Simulation summary

We ran PBEsol ΔSCF on r²SCAN geometries on Al on Zn's site next to a vacancy of Zn in zinc-blende ZnS [F-43m] (charge -1, atom: S with 3 Zn at 2.26 Å, 2.2 Å from the defect) (remark: such values missed their lab check, which had only other elements) and found that its core-level S 2p binding-energy shift (relative to the perfect crystal) is -1.22 eV.
We ran r²SCAN ΔSCF on a S–S defect pair (SN–SN) in zincblende BN (charge 0, atom: S with 4 B at 1.73 to 1.79 Å, part of the defect) (remark: such values missed their lab check, which had only other elements) and found that its core-level S 2p binding-energy shift (relative to S on N's site at charge +1) is -0.94 eV, its initial-state part of the S 2p shift (relative to S on N's site at charge +1) is -0.81 eV and its final-state (screening) part of the S 2p shift (relative to S on N's site at charge +1) is -0.13 eV.
We ran PBEsol ΔSCF on r²SCAN geometries on C on Ge's site next to S on Ge's site in diamond-cubic Ge [Fd-3m] (at the measured lattice, charge 0, atom: S with 3 Ge at 2.40 Å, part of the defect) (remark: such values missed their lab check, which had only other elements; one k-point can split like atoms by about 0.3 eV; less sure, as charge may have moved towards the hole) and found that its core-level S 2p binding-energy shift (relative to S on Ge's site at charge 0) is 0.18 eV.
When a S–vacancy defect pair (SAs–VAs) in CuAu-I ordered In0.5Ga0.5As [P-4m2, No. 115] (In and Ga in alternate (001) planes (the real alloy is mostly random), charge 0, atom: S with 2 Ga at 2.41 to 2.42 Å and 1 In at 2.58 Å, part of the defect) is calculated with r²SCAN ΔSCF (remark: such values missed their lab check, which had only other elements; one k-point can split like atoms by about 0.3 eV), the core-level S 2p binding-energy shift (relative to S on As's site at charge +1) is -0.64 eV, the initial-state part of the S 2p shift (relative to S on As's site at charge +1) is -0.73 eV and the final-state (screening) part of the S 2p shift (relative to S on As's site at charge +1) is 0.09 eV.
When S on O's site next to Zn on Ga's site in β-Ga2O3 [C2/m] (charge -1, on the O site with 3 Ga at 1.84 to 1.94 Å and the Ga site with 4 O at 1.84 to 1.87 Å, atom: S with 1 Zn at 2.21 Å, 2 Ga at 2.25 Å and 4 O at 2.85 to 2.86 Å, part of the defect) is calculated with r²SCAN ΔSCF (remark: such values missed their lab check, which had only other elements), the core-level S 2p binding-energy shift (relative to S on O's site at charge 0) is -0.76 eV, the initial-state part of the S 2p shift (relative to S on O's site at charge 0) is -0.72 eV and the final-state (screening) part of the S 2p shift (relative to S on O's site at charge 0) is -0.04 eV.